| Compound | Symmetry | System | Theory | Result |
|---|---|---|---|---|
| tetragonal HfZrNbN<sub>3</sub> | I4mm | - | DFT (PBE) | formation energy -1.5 eV per atom |
| rhombohedral lithium scandium tetrafluoride (LiScF<sub>4</sub>) | R-3m | at 3 GPa | BLYP | volume 11 Å3/atom |